Formula, Symmetry, System, Theory, Result
intermetallic NaSnBi2, P4/mmm, -, WC, volume 28.9 Å³/atom
zirconium titanate (ZrTiO4), I-4m2, "(100) face, 3.9 Å film", DFT-PBE, ionization energy 7.18 eV
molybdenum tungsten selenide (MoWSe4), P-6m2, "neutral vacant Se site (next to 3 W), 24-atom cell", rev-vdW-DF2, mean outward shift of the defect site's first shell of neighbours -0.082 Å; largest shift of a host atom 0.100 Å
AlB2N3 (100), I-4m2, 8.1 Å film, DFT-PBEsol, electron affinity 3.95 eV